First-principles data

Task: estimate the TASK result for Si on C's site near the interface of nitrided SiO2 on the polar faces of 4H-SiC (3.8 Å into the 4H-SiC from interface 1, the Si face, (0001), of 4H-SiC against nitrided SiO2, at a site bonded to 4 Si) (remark: one site in one model; the same calculation in HSE06 missed its lab check).
Answer: ε(+1/0) − E_VBM, 4H-SiC 0.07 eV

Q: What does HSE give for an O vacancy near the interface of amorphous ZrO2 on amorphous SiO2 (1.4 Å into the amorphous SiO2 from interface 2, at a site bonded to 2 Si + 1 Zr) (remark: one site in one model)?
A: The net spin magnetic moment in charge state +2 is 0.00 μB and the shortest Si–Zr separation across the vacancy, charge state +2 is 3.48 Å.

Q: What does PBEsol ΔSCF on r²SCAN+rVV10 geometries give for a C atom (in C3H7O; bonded to 3 H and C; one of 2 alike) of the adsorbed product of the step Ti(OiPr)4 → Ti(OiPr)3* + OiPr* on unfunctionalized (10-10) face of ZnO in the wurtzite structure (coverage 0.75 per nm²) (remark: not checked against measurements; the product may have lower forms)?
A: The core-level C 1s binding-energy shift (relative to C bonded to 3 H and C in gaseous Ti(OiPr)4) is -0.36 eV.

Task: estimate the optB88-vdW on rev-vdW-DF2 geometries result for an ordered monolayer of the thiol C10H5F17S (R-SH → RS* + H*, R = 1H,1H,2H,2H-perfluorodecyl, H* on a surface anion) on bare MgO(100) (remark: this kind of calculation missed its lab check; at one density or more, protons moved, so the layer isn't quite the equation's product).
Answer: grafting density giving the lowest per-molecule energy (of 2.84, 3.25 and 3.79) 3.79 molecules/nm²